Calculated properties

We ran DFT (r2SCAN) on La4Pd12Zn (Im-3m) and found that its orbital-resolved DOS at E_F for La 5d (eV⁻¹ per La atom) is 0.17, its orbital-resolved DOS at E_F for La 4f (eV⁻¹ per La atom) is 0.019, its orbital-resolved DOS at E_F for Pd 4d (eV⁻¹ per Pd atom) is 0.033 and its orbital-resolved DOS at E_F for Zn 3d (eV⁻¹ per Zn atom) is 0.008.
We ran r2SCAN+U on CoRuO4 (I41md) and found that its orbital-resolved DOS at E_F for Co 3d (eV⁻¹ per Co atom) is 0.22, its orbital-resolved DOS at E_F for Ru 4d (eV⁻¹ per Ru atom) is 1.17 and its orbital-resolved DOS at E_F for O 2p (eV⁻¹ per O atom) is 0.24.
When TbMgCo₄ (F4̄3m) is calculated with DFT (r2SCAN), the orbital-resolved DOS at E_F for Tb 5d (eV⁻¹ per Tb atom) is 0.44 and the orbital-resolved DOS at E_F for Co 3d (eV⁻¹ per Co atom) is 1.33.
When ZnGe₂P (Pmm2) is calculated with DFT (r2SCAN), the orbital-resolved DOS at E_F for Zn 3d (eV⁻¹ per Zn atom) is 0.014, the orbital-resolved DOS at E_F for Ge 4s (eV⁻¹ per Ge atom) is 0.012, the orbital-resolved DOS at E_F for Ge 4p (eV⁻¹ per Ge atom) is 0.20 and the orbital-resolved DOS at E_F for P 3p (eV⁻¹ per P atom) is 0.17.
We ran DFT (r2SCAN) on ScIrPdZn (F4̄3m) and found that its orbital-resolved DOS at E_F for Sc 3d (eV⁻¹ per Sc atom) is 0.27, its orbital-resolved DOS at E_F for Ir 5d (eV⁻¹ per Ir atom) is 0.16, its orbital-resolved DOS at E_F for Pd 4d (eV⁻¹ per Pd atom) is 0.16 and its orbital-resolved DOS at E_F for Zn 3d (eV⁻¹ per Zn atom) is 0.006.
When Y₂Ni₄RuGa₃ (P4̄m2) is calculated with DFT (r2SCAN), the orbital-resolved DOS at E_F for Y 4d (eV⁻¹ per Y atom) is 0.53, the orbital-resolved DOS at E_F for Ni 3d (eV⁻¹ per Ni atom) is 0.55, the orbital-resolved DOS at E_F for Ru 4d (eV⁻¹ per Ru atom) is 1.16, the orbital-resolved DOS at E_F for Ga 4s (eV⁻¹ per Ga atom) is 0.033 and the orbital-resolved DOS at E_F for Ga 4p (eV⁻¹ per Ga atom) is 0.35.
When h-zirconium ruthenium phosphide (P6̄2m) is calculated with DFT (r2SCAN), the orbital-resolved DOS at E_F for Zr 4d (eV⁻¹ per Zr atom) is 0.97, the orbital-resolved DOS at E_F for Ru 4d (eV⁻¹ per Ru atom) is 0.94 and the orbital-resolved DOS at E_F for P 3p (eV⁻¹ per P atom) is 0.21.
We ran DFT (r2SCAN) on Ca8RhAu2 (C2/m) and found that its orbital-resolved DOS at E_F for Ca 3d (eV⁻¹ per Ca atom) is 0.73, its orbital-resolved DOS at E_F for Rh 4d (eV⁻¹ per Rh atom) is 0.23 and its orbital-resolved DOS at E_F for Au 5d (eV⁻¹ per Au atom) is 0.054.
When Pd₈SnAs₂ (C2/m) is calculated with DFT (r2SCAN), the orbital-resolved DOS at E_F for Pd 4d (eV⁻¹ per Pd atom) is 0.27, the orbital-resolved DOS at E_F for Sn 5s (eV⁻¹ per Sn atom) is 0.080, the orbital-resolved DOS at E_F for Sn 5p (eV⁻¹ per Sn atom) is 0.36, the orbital-resolved DOS at E_F for As 4s (eV⁻¹ per As atom) is 0.054 and the orbital-resolved DOS at E_F for As 4p (eV⁻¹ per As atom) is 0.46.
We ran DFT (r2SCAN) on W3Al2Si4 (C2) and found that its orbital-resolved DOS at E_F for W 5d (eV⁻¹ per W atom) is 0.87, its orbital-resolved DOS at E_F for Al 3p (eV⁻¹ per Al atom) is 0.098 and its orbital-resolved DOS at E_F for Si 3p (eV⁻¹ per Si atom) is 0.082.
We ran DFT (r2SCAN) on VMoB₄ (Immm) and found that its orbital-resolved DOS at E_F for V 3d (eV⁻¹ per V atom) is 1.21, its orbital-resolved DOS at E_F for Mo 4d (eV⁻¹ per Mo atom) is 0.76 and its orbital-resolved DOS at E_F for B 2p (eV⁻¹ per B atom) is 0.11.
We ran DFT (r2SCAN) on Tb6Mn23 (Fm-3m) and found that its orbital-resolved DOS at E_F for Tb 5d (eV⁻¹ per Tb atom) is 0.56 and its orbital-resolved DOS at E_F for Mn 3d (eV⁻¹ per Mn atom) is 0.25.
When AuGe2SiP4 (Fmm2) is calculated with DFT (r2SCAN), the orbital-resolved DOS at E_F for Au 5d (eV⁻¹ per Au atom) is 0.052, the orbital-resolved DOS at E_F for Ge 4s (eV⁻¹ per Ge atom) is 0.12, the orbital-resolved DOS at E_F for Ge 4p (eV⁻¹ per Ge atom) is 0.15, the orbital-resolved DOS at E_F for Si 3p (eV⁻¹ per Si atom) is 0.052 and the orbital-resolved DOS at E_F for P 3p (eV⁻¹ per P atom) is 0.13.
We ran DFT (r2SCAN) on Ca₃Ni₆PtC₂ (R3̄m) and found that its orbital-resolved DOS at E_F for Ca 3d (eV⁻¹ per Ca atom) is 0.090, its orbital-resolved DOS at E_F for Ni 3d (eV⁻¹ per Ni atom) is 0.34, its orbital-resolved DOS at E_F for Pt 5d (eV⁻¹ per Pt atom) is 0.10 and its orbital-resolved DOS at E_F for C 2p (eV⁻¹ per C atom) is 0.23.
When Ti4Ni3Zn2 (C2/m) is calculated with DFT (r2SCAN), the orbital-resolved DOS at E_F for Ti 3d (eV⁻¹ per Ti atom) is 1.06, the orbital-resolved DOS at E_F for Ni 3d (eV⁻¹ per Ni atom) is 0.53 and the orbital-resolved DOS at E_F for Zn 3d (eV⁻¹ per Zn atom) is 0.019.
We ran DFT (r2SCAN) on Mg₂HfPt₃ (P3̄m1) and found that its orbital-resolved DOS at E_F for Hf 5d (eV⁻¹ per Hf atom) is 0.79 and its orbital-resolved DOS at E_F for Pt 5d (eV⁻¹ per Pt atom) is 0.27.
We ran DFT (r2SCAN) on Pd₈Al₂Sn (Immm) and found that its orbital-resolved DOS at E_F for Pd 4d (eV⁻¹ per Pd atom) is 0.21, its orbital-resolved DOS at E_F for Al 3p (eV⁻¹ per Al atom) is 0.31, its orbital-resolved DOS at E_F for Sn 5s (eV⁻¹ per Sn atom) is 0.090 and its orbital-resolved DOS at E_F for Sn 5p (eV⁻¹ per Sn atom) is 0.33.
When SmPdCd (P6̄2m) is calculated with DFT (r2SCAN), the orbital-resolved DOS at E_F for Sm 5d (eV⁻¹ per Sm atom) is 1.16, the orbital-resolved DOS at E_F for Pd 4d (eV⁻¹ per Pd atom) is 0.15 and the orbital-resolved DOS at E_F for Cd 4d (eV⁻¹ per Cd atom) is 0.009.
When Sc₆P₂S₃ (C2/m) is calculated with DFT (r2SCAN), the orbital-resolved DOS at E_F for Sc 3d (eV⁻¹ per Sc atom) is 0.73, the orbital-resolved DOS at E_F for P 3p (eV⁻¹ per P atom) is 0.070 and the orbital-resolved DOS at E_F for S 3p (eV⁻¹ per S atom) is 0.041.
When Ti5Rh (Cmmm) is calculated with DFT (r2SCAN), the orbital-resolved DOS at E_F for Ti 3d (eV⁻¹ per Ti atom) is 0.80 and the orbital-resolved DOS at E_F for Rh 4d (eV⁻¹ per Rh atom) is 0.25.
We ran DFT (r2SCAN) on Sc3Zr2Fe2 (C2/m) and found that its orbital-resolved DOS at E_F for Sc 3d (eV⁻¹ per Sc atom) is 0.77, its orbital-resolved DOS at E_F for Zr 4d (eV⁻¹ per Zr atom) is 1.01 and its orbital-resolved DOS at E_F for Fe 3d (eV⁻¹ per Fe atom) is 0.39.
When Zr₃Pd₂PtIn₃ (P6̄2m) is calculated with DFT (r2SCAN), the orbital-resolved DOS at E_F for Zr 4d (eV⁻¹ per Zr atom) is 0.61, the orbital-resolved DOS at E_F for Pd 4d (eV⁻¹ per Pd atom) is 0.16, the orbital-resolved DOS at E_F for Pt 5d (eV⁻¹ per Pt atom) is 0.098, the orbital-resolved DOS at E_F for In 5s (eV⁻¹ per In atom) is 0.013 and the orbital-resolved DOS at E_F for In 5p (eV⁻¹ per In atom) is 0.12.
We ran DFT (r2SCAN) on Ag₂Au (C2/m) and found that its orbital-resolved DOS at E_F for Ag 4d (eV⁻¹ per Ag atom) is 0.038 and its orbital-resolved DOS at E_F for Au 5d (eV⁻¹ per Au atom) is 0.072.
We ran DFT (r2SCAN) on Y₆PaO₁₂ (R3̄) and found that its orbital-resolved DOS at E_F for Y 4d (eV⁻¹ per Y atom) is 0.041, its orbital-resolved DOS at E_F for Pa 6d (eV⁻¹ per Pa atom) is 0.015, its orbital-resolved DOS at E_F for Pa 5f (eV⁻¹ per Pa atom) is 0.22 and its orbital-resolved DOS at E_F for O 2p (eV⁻¹ per O atom) is 0.81.
We ran DFT (r2SCAN) on ScPt₂Al (Pmmm) and found that its orbital-resolved DOS at E_F for Sc 3d (eV⁻¹ per Sc atom) is 0.45, its orbital-resolved DOS at E_F for Pt 5d (eV⁻¹ per Pt atom) is 0.21 and its orbital-resolved DOS at E_F for Al 3p (eV⁻¹ per Al atom) is 0.19.
When HfPd₄Zn₃ (Pmma) is calculated with DFT (r2SCAN), the orbital-resolved DOS at E_F for Hf 5d (eV⁻¹ per Hf atom) is 0.68, the orbital-resolved DOS at E_F for Pd 4d (eV⁻¹ per Pd atom) is 0.14 and the orbital-resolved DOS at E_F for Zn 3d (eV⁻¹ per Zn atom) is 0.006.
We ran DFT (r2SCAN) on Sr₅Ca₂ (C2/m) and found that its orbital-resolved DOS at E_F for Sr 4d (eV⁻¹ per Sr atom) is 0.73 and its orbital-resolved DOS at E_F for Ca 3d (eV⁻¹ per Ca atom) is 0.45.
We ran DFT (r2SCAN) on EuMgGe (Pnma) and found that its orbital-resolved DOS at E_F for Eu 5d (eV⁻¹ per Eu atom) is 0.27, its orbital-resolved DOS at E_F for Eu 4f (eV⁻¹ per Eu atom) is 0.74, its orbital-resolved DOS at E_F for Ge 4s (eV⁻¹ per Ge atom) is 0.007 and its orbital-resolved DOS at E_F for Ge 4p (eV⁻¹ per Ge atom) is 0.13.
When Sc₅GeBi₄ (I4/m) is calculated with r2SCAN+rVV10, the orbital-resolved DOS at E_F for Sc 3d (eV⁻¹ per Sc atom) is 0.20, the orbital-resolved DOS at E_F for Ge 4s (eV⁻¹ per Ge atom) is 0.002, the orbital-resolved DOS at E_F for Ge 4p (eV⁻¹ per Ge atom) is 0.25, the orbital-resolved DOS at E_F for Bi 6s (eV⁻¹ per Bi atom) is 0.002 and the orbital-resolved DOS at E_F for Bi 6p (eV⁻¹ per Bi atom) is 0.23.
When Y6SiS5 (C2/m) is calculated with DFT (r2SCAN), the orbital-resolved DOS at E_F for Y 4d (eV⁻¹ per Y atom) is 0.57, the orbital-resolved DOS at E_F for Si 3p (eV⁻¹ per Si atom) is 0.11 and the orbital-resolved DOS at E_F for S 3p (eV⁻¹ per S atom) is 0.065.
When Sc₂CoPd (P4/mmm) is calculated with DFT (r2SCAN), the orbital-resolved DOS at E_F for Sc 3d (eV⁻¹ per Sc atom) is 0.41, the orbital-resolved DOS at E_F for Co 3d (eV⁻¹ per Co atom) is 0.14 and the orbital-resolved DOS at E_F for Pd 4d (eV⁻¹ per Pd atom) is 0.11.
We ran DFT (r2SCAN) on AgIn₅O₈ (F4̄3m) and found that its orbital-resolved DOS at E_F for Ag 4d (eV⁻¹ per Ag atom) is 1.04, its orbital-resolved DOS at E_F for In 5s (eV⁻¹ per In atom) is 0.002, its orbital-resolved DOS at E_F for In 5p (eV⁻¹ per In atom) is 0.004 and its orbital-resolved DOS at E_F for O 2p (eV⁻¹ per O atom) is 0.098.